DFT results

In-Ga-Zn oxide (amorphous, 4:1:1 metal atomic ratio), O atom (bonded to 3 In; 3.81 Å from the defect) at an O vacancy holding one H (charge +1; as H on metal; the missing O was bonded to 4 In; nearest metals In at 2.0 Å, In at 2.1 Å, In at 2.2 Å, In at 2.8 Å and In at 3.7 Å); LAK on r2SCAN geometries (remark: such values missed their lab check; a learned potential made the glass); ¹⁷O QCC (C_Q): 4.29 MHz
F loss from MnF₂⁺ to give MnF⁺ in the gas phase; ωB97M-V//ωB97X-D3(BJ) (remark: not checked against measurements); dissociation energy at 0 K: 2.38 eV